Calculated properties

the reaction Al(N(CH3)2)(CH3)* → Al(N(CH3)2)* + CH3* on Al-terminated γ-TiAl(110) was studied in harmonic transition-state theory on r2SCAN+rVV10//rev-vdW-DF2 (remark: the same calculation in rev-vdW-DF2 missed its lab check on barriers; only an estimate, as no saddle converged; the slab's lower magnetic state isn't used), where its log10(k1/s⁻¹), forward step, T = 200 °C equals 1.5, its log10(k1/s⁻¹), forward step, T = 300 °C equals 3.4, its log10(k1/s⁻¹), forward step, T = 400 °C equals 4.8 and its log10 of the reverse rate coefficient in s⁻¹ per surface site at 300 °C, for unit coverages of the reacting species equals 11.5.
the reaction Ru(CH2CHCH2)(CH2CCH2)(cod)* → Ru(CH2CHCH2)(cod)* + CH2CCH2* on Ru(0001) (cod: 1,5-cyclooctadiene) was studied in harmonic transition-state theory on RPBE//rev-vdW-DF2 (remark: a bond is so stretched that an adsorbate may be little more than its pieces; the barrier may be far too high, as the path may not begin at the reactant's lowest pose), where its log10(k1/s⁻¹), forward step, T = 200 °C equals 9.0, its log10(k1/s⁻¹), forward step, T = 300 °C equals 9.7 and its log10(k1/s⁻¹), forward step, T = 400 °C equals 10.2.
Within harmonic transition-state theory on r2SCAN+rVV10//rev-vdW-DF2, the elementary step AlH2I* + * → AlH2* + I* on θ-CuAl2(001) with Al termination (remark: the same calculation in rev-vdW-DF2 missed its lab check on barriers) is found to have a log10(k1/s⁻¹), forward step, T = 200 °C of 10.7, a log10(k1/s⁻¹), forward step, T = 300 °C of 11.0, a log10(k1/s⁻¹), forward step, T = 400 °C of 11.3, a log10 of the reverse rate coefficient in s⁻¹ per surface site at 300 °C, for unit coverages of the reacting species of 9.8 and a log10 of the reaction probability per incident gas molecule at 300 °C of 0.0.
Within harmonic transition-state theory on optB88-vdW//rev-vdW-DF2, BHOH(ads) → BH(ads) + OH(ads) on Mo(321) (remark: the same calculation in rev-vdW-DF2 missed its lab check on barriers) is found to have a log10(k1/s⁻¹), forward step, T = 200 °C of 8.9, a log10(k1/s⁻¹), forward step, T = 300 °C of 9.6, a log10(k1/s⁻¹), forward step, T = 400 °C of 10.1 and a log10 of the reverse rate coefficient in s⁻¹ per surface site at 300 °C, for unit coverages of the reacting species of 3.7.
the cyclo[BBB](ad) → BBB(ad) isomerization at the Rh(211) surface was studied in harmonic transition-state theory on optB88-vdW//rev-vdW-DF2 (remark: the same calculation in rev-vdW-DF2 missed its lab check on barriers; the saddle has no imaginary mode on a rigid slab; the barrier may be too low, as DFT didn't follow the whole path), where its log10(k1/s⁻¹), forward step, T = 200 °C equals 12.6, its log10(k1/s⁻¹), forward step, T = 300 °C equals 12.7 and its log10(k1/s⁻¹), forward step, T = 400 °C equals 12.8.
CH3C(CH)CH* dissociation into CH3CCH* and CH* on the Al/Rh-terminated RhAl(110) surface was studied in harmonic transition-state theory on RPBE//rev-vdW-DF2 (remark: the saddle has no imaginary mode on a rigid slab; the barrier may be too low, as DFT didn't follow the whole path), where its log10(k1/s⁻¹), forward step, T = 200 °C equals -0.3, its log10(k1/s⁻¹), forward step, T = 300 °C equals 2.1, its log10(k1/s⁻¹), forward step, T = 400 °C equals 3.8 and its log10 of the reverse rate coefficient in s⁻¹ per surface site at 300 °C, for unit coverages of the reacting species equals 2.9.
Within harmonic transition-state theory on RPBE//rev-vdW-DF2, CH3C(CH2)(CH3)NH2(ads) → CH3C(CH2)CH3(ads) + NH2(ads) on Cu(111) is found to have a log10(k1/s⁻¹), forward step, T = 200 °C of 4.6, a log10(k1/s⁻¹), forward step, T = 300 °C of 6.4, a log10(k1/s⁻¹), forward step, T = 400 °C of 7.7 and a log10 of the reverse rate coefficient in s⁻¹ per surface site at 300 °C, for unit coverages of the reacting species of 4.5.
the reaction RuH(PF3)4* → RuH(PF3)3* + PF3* on Ru/Si-terminated CsCl-type RuSi(110) was studied in harmonic transition-state theory on rev-vdW-DF2 (remark: this method missed its lab check on barriers; no saddle was found on the path), where its log10(k1/s⁻¹), forward step, T = 200 °C equals 11.5, its log10(k1/s⁻¹), forward step, T = 300 °C equals 11.9, its log10(k1/s⁻¹), forward step, T = 400 °C equals 12.2 and its log10 of the reverse rate coefficient in s⁻¹ per surface site at 300 °C, for unit coverages of the reacting species equals -8.9.
Within harmonic transition-state theory on RPBE//rev-vdW-DF2, *CHCCH → *CHC + *CH on NiSi(111) (Ni/Si-terminated, Si precoverage 10.4 nm⁻²) (1.16 nm² cell) (remark: the surface itself rearranges) is found to have a log10(k1/s⁻¹), forward step, T = 200 °C of -8.2, a log10(k1/s⁻¹), forward step, T = 300 °C of -4.3, a log10(k1/s⁻¹), forward step, T = 400 °C of -1.6 and a log10 of the reverse rate coefficient in s⁻¹ per surface site at 300 °C, for unit coverages of the reacting species of -5.4.
the conversion of Ta(CH3CH(CH2)CH3)I4* to TaI4* plus CH3CH(CH2)CH3* on the Al3Ta(110) slab terminated by aluminum was studied in harmonic transition-state theory on optB88-vdW//rev-vdW-DF2 (remark: the same calculation in rev-vdW-DF2 missed its lab check on barriers), where its log10(k1/s⁻¹), forward step, T = 200 °C equals 11.1, its log10(k1/s⁻¹), forward step, T = 300 °C equals 11.4, its log10(k1/s⁻¹), forward step, T = 400 °C equals 11.6 and its log10 of the reverse rate coefficient in s⁻¹ per surface site at 300 °C, for unit coverages of the reacting species equals 0.8.
Within harmonic transition-state theory on RPBE//rev-vdW-DF2, Ir(CO)3(ads) → Ir(CO)2(ads) + CO(ads) on Ir(211) is found to have a log10(k1/s⁻¹), forward step, T = 200 °C of 12.5, a log10(k1/s⁻¹), forward step, T = 300 °C of 12.6, a log10(k1/s⁻¹), forward step, T = 400 °C of 12.7 and a log10 of the reverse rate coefficient in s⁻¹ per surface site at 300 °C, for unit coverages of the reacting species of 4.4.
the reaction Mo((CH3)3CN)2(N(CH3)2)N* + H* → Mo((CH3)3CN)2N* + HN(CH3)2* on Mo/N-terminated β-Mo2N(001) was studied in harmonic transition-state theory on optB88-vdW//rev-vdW-DF2 (remark: the same calculation in rev-vdW-DF2 missed its lab check on barriers; the program warned about an electronic state), where its common logarithm of the rate constant of the forward reaction in s⁻¹ per site, at 200 °C and unit coverages equals -3.4, its common logarithm of the rate constant of the forward reaction in s⁻¹ per site, at 300 °C and unit coverages equals -0.5, its common logarithm of the rate constant of the forward reaction in s⁻¹ per site, at 400 °C and unit coverages equals 1.6 and its log10 of the reverse rate coefficient in s⁻¹ per surface site at 300 °C, for unit coverages of the reacting species equals 4.5.